DFT results

Crystal; Space group; System; Functional; Average nearest-neighbour interatomic distance [Å]; Film thickness (nucleus to nucleus) [Å]; Shortest nearest-neighbor distance [Å]
PdCsO₆I(11-20) surface; P312; 10.3 Å thick film; HSE06; 1.982; 10.69; 1.756